First-principles data

compound  symmetry  system  method  remark  ΔEf [eV atom⁻¹]
La2Y2Ge2O  I4/mmm  -  GGA-PBEsol  -  -1.47
La2MnPt3As4  P-4m2  FM  LDA  doubtful: it includes the strain energy of another functional's geometry  -0.81
InGaAl5N7  R3m  -  GGA-PBEsol  -  -1.06
Au2Ge  Fm-3m  -  GGA-PBEsol  -  0.06
NbTa4PtAl2  Pm  -  r2SCAN+SOC  -  -0.37
ZnBiAlSeTe3  P1  -  GGA-PBEsol  -  -0.31
Ag2IrBr6  R-3  -  BEEF-vdW  -  -0.47
Ag2HgSiSe4  I-42m  -  r²SCAN  -  -0.31
Ba3BiAs4  Immm  -  optB88-vdW  -  -0.90
Co3CuAg4  P4/mmm  -  mBEEF  doubtful: it includes the strain energy of another functional's geometry  0.31
VCo2Pb  Fm-3m  -  LDA  -  0.23
HfTi3SiC2  Cmcm  -  r2SCAN+SOC  -  -0.91
CuAlSTe  Ama2  -  rVV10  doubtful: it includes the strain energy of another functional's geometry  -0.51
CaScAu  P-62m  -  PET-OMat-S (machine-learned potential)  doubtful: it relaxed to a cell whose proportions differ from the given one's by over 8%  -0.38
PdTaF6  Fm-3m  -  GGA-PBEsol  -  -2.44
ZrCoSi  P63mc  -  RPA@r2SCAN  -  -0.69
Nb3VSi2Sn2  P-6m2  -  HSE06  -  -0.24
MgGaAlSe2TeS  P1  ordered P1 structure with 50% unlike-atom pairs  GGA-PBEsol  -  -0.79
Ba2CoCuN2  Pmmm  -  BLYP  doubtful: it includes the strain energy of another functional's geometry  -0.53
Sb2SeO6  Ccce  -  LDA  doubtful: it includes the strain energy of another functional's geometry  -1.17
In7P4Sb3  R3m  -  optB88-vdW  -  -0.12
BaSrMg5Cd5  Pmmm  -  BEEF-vdW  doubtful: it includes the strain energy of another functional's geometry  -0.19
TiAu2Al  P4/mmm  -  r2SCAN-L  doubtful: it includes the strain energy of another functional's geometry  -0.37
NaLa2TlSe3S  P1  -  r²SCAN  -  -1.86